DFT results

beta-lead(IV) oxide, holes
functional: r2SCAN + SOC
remark: The undoped crystal's own electrons and holes change the coefficient by 10 μV/K or more up to 10²⁰ per cm³ at 300 K, up to 10²¹ at 600 K and up to 10²¹ at 900 K, and the second set's often at heavier doping and lower temperature too. Those values, of which some even have their sign reversed, hang on the overlap, and on giving electrons and holes the same relaxation time. r2SCAN can close a real gap. HSE06 gives these bands a gap of 0.07 eV
Seebeck coefficient (1e+18 cm⁻³ doping, 300 K): -25 μV K⁻¹
Seebeck coefficient (1e+19 cm⁻³ doping, 300 K): -20 μV K⁻¹
Seebeck coefficient (1e+20 cm⁻³ doping, 300 K): 25 μV K⁻¹
Seebeck coefficient (1e+21 cm⁻³ doping, 300 K): 80 μV K⁻¹

ordered Mg0.2Hg0.4Cd0.4Se (No. 119)
functional: HSE06 + SOC
thermopower S (undoped, a direction, 600 K): -534 μV K⁻¹
thermopower S (undoped, a direction, 900 K): -347 μV K⁻¹
Sc (undoped, 600 K): -738 μV K⁻¹
Sc (undoped, 900 K): -509 μV K⁻¹

BaSrMnS3 (No. 62)
functional: r2SCAN+rVV10
rms displacement of Mn along the a axis at 298 K: 0.093 Å
b-axis RMS displacement of Mn at 298 K: 0.095 Å
rms displacement of Mn along c at 298 K: 0.097 Å
rms displacement of S along the a axis at 298 K: 0.097 Å
b-axis RMS displacement of S at 298 K: 0.099 Å
rms displacement of S along c at 298 K: 0.099 Å

LaY7O12 (No. 24), at 300 K
functional: r²SCAN
lattice thermal conductivity (kL): 8.7 W m-1 K-1
lattice thermal conductivity without isotope scattering: 8.7 W m-1 K-1
phonon thermal conductivity for a grain size of 100 nm: 4.3 W m-1 K-1
lattice component of thermal diffusivity: 3.9 mm²/s
isochoric volumetric heat capacity: 2.21 MJ/(m³ K)
heat-capacity-weighted anharmonic linewidth-to-frequency ratio in percent: 1.5

Rb3Mo2Br9 (P63/mmc)
functional: r2SCAN+U+rVV10
specific heat at constant volume at 298 K: 0.291 J/(g K)

double perovskite Ca2MgTeO6, at 600 K
functional: r²SCAN
lattice thermal conductivity along the a axis: 3.1 W m-1 K-1
b-direction phonon thermal conductivity kph: 3.1 W m-1 K-1
c-axis lattice thermal conductivity: 3.3 W m-1 K-1

ordered W0.25Mo0.75Se2 (No. 187), at 600 K
functional: r2SCAN+rVV10
lattice thermal conductivity (kL): 17 W m-1 K-1
lattice thermal conductivity without isotope scattering: 17 W m-1 K-1
phonon thermal conductivity for a grain size of 100 nm: 9.7 W m-1 K-1
lattice component of thermal diffusivity: 8.5 mm²/s
isochoric volumetric heat capacity: 1.96 MJ/(m³ K)
heat-capacity-weighted anharmonic linewidth-to-frequency ratio in percent: 0.61

ordered Sr0.8Ca0.2Te (No. 139)
functional: r2SCAN+rVV10
average on-site force constant of Sr: 68 N/m
average on-site force constant of Ca: 47 N/m
average on-site force constant of Te: 67 N/m